According to r2SCAN meta-GGA, EuO6Ra2Te [Fm-3m, No. 225] has a states at the Fermi level per eV per atom of its element (Ra 6d) of 0.003, a states at the Fermi level per eV per atom of its element (Eu 5d) of 0.001, a states at the Fermi level per eV per atom of its element (Eu 4f) of 1.00, a states at the Fermi level per eV per atom of its element (Te 5s) of 0.001, a states at the Fermi level per eV per atom of its element (Te 5p) of 0.002 and a states at the Fermi level per eV per atom of its element (O 2p) of 0.004.
According to r2SCAN meta-GGA, NiRhSn2 [P-3m1, No. 164] has a formation energy of -0.34 eV per atom.
At the r2SCAN+U level, CrO6TeYb [P-31c, No. 163] shows a sizes of spin moments (with spin-orbit coupling, Yb) of 0.82 μB and a sizes of spin moments (with spin-orbit coupling, Cr) of 2.39 μB.
At the r2SCAN meta-GGA level, Hf2Ir5Si3 [Cmc21, No. 36] shows a states at the Fermi level of 0.31 per eV per atom.
According to r2SCAN meta-GGA, Cu2MgZr [Fm-3m, No. 225] has an interband ε2 (0.5 eV) of 50, an interband ε2 (0.75 eV) of 40, an interband ε2 (1 eV) of 31, an interband ε2 (1.25 eV) of 26, an interband ε2 (1.5 eV) of 18 and an interband ε2 (2 eV) of 12.
According to r2SCAN meta-GGA, Br2CCaEuN2 [Cm, No. 8] has an energy above hull of 14 meV/atom, a cohesive energy of 5.01 eV/atom and a density of 4.37 g/cm³.
According to r2SCAN meta-GGA, As4Na2SnZn3 [Cm, No. 8] has a states at the Fermi level of 0.007 per eV per atom.
At the r2SCAN meta-GGA level, Mo3Ti [P21/m, No. 11] shows an interband ε2 (0.5 eV) of 108, an interband ε2 (0.75 eV) of 56, an interband ε2 (1 eV) of 57, an interband ε2 (1.25 eV) of 49, an interband ε2 (1.5 eV) of 38 and an interband ε2 (2 eV) of 30.
At the r2SCAN meta-GGA level, Cu3Ge [Pm-3m, No. 221] shows a wavelength (dip in reflectance) of 420 nm and a reflectance (dip in reflectance) of 37 %.
At the r2SCAN meta-GGA level, InO8P2Sr [C2/m, No. 12] shows a bulk modulus of 61 GPa.
At the r2SCAN meta-GGA level, Zn3InGa3 [P63/mmc] shows a plasma frequency of 6.76 eV, a rms Fermi velocity of 9.71 ×10⁵ m/s, a resistivity times mean free path of 11.1 ×10⁻¹⁶ Ω m², a lowest plasma frequency of 6.09 eV, a highest plasma frequency of 7.94 eV and a resistivity times mean free path along best axis of 8.55 ×10⁻¹⁶ Ω m².
According to r2SCAN+rVV10, Cu2SbTe2 [P63/mmc, No. 194] has an elastic constant (C11) of 100 GPa, an elastic constant (C12) of 50.7 GPa, an elastic constant (C13) of 25.1 GPa, an elastic constant (C33) of 53.3 GPa and an elastic constant (C44) of 10.4 GPa.